DFT results

Q: What does optB88-vdW//rev-vdW-DF2 give for the reaction 1/2 [RuF5]2(g) + 5/2 N2H4(g) → Ru(s) + 5/2 NHNH(g) + 5 HF(g) (remark: this method missed its lab check, putting depositions too far uphill)?
A: The reaction free energy at 200 °C with each gas at 1 bar is -3.30 eV, the reaction free energy at 300 °C with each gas at 1 bar is -3.94 eV and the reaction free energy at 400 °C with each gas at 1 bar is -4.58 eV.